Task: estimate the r²SCAN+rVV10 result for CrCsH2 (I-42d, #122).
Answer: V/N 19.0 Å³ per atom